Calculated properties

LaNiSi [I41md], -2% biaxial strain in the (001) plane | LDA | perpendicular strain ε_⊥ along the (001) normal 2.063 %